First-principles data

Formula; Symmetry; Method; Lattice parameter a [angstrom]; Length of lattice vector b [angstrom]; Lattice parameter c [angstrom]; Crystal density [g/cm^3]; Mean distance to the closest neighbouring atom [angstrom]; ∠(a, c) of the conventional cell [deg]
monoclinic S5 Se1 W2 Zr1; Cm; r2SCAN+rVV10; 13.52; 3.338; 8.612; 6.356; 2.456; 110.2